[r2SCAN+rVV10] tetragonal KNa2PSe4 [P-421c, tetragonal]: mh (∥ ab) = 1.7 m_0, mh* (∥ c) = 1.6 m_0